With PBEsol+D3(BJ), we obtain for ordered Na₀.₅Li₁.₅O (Pn3̄m) a B0 of 77 GPa.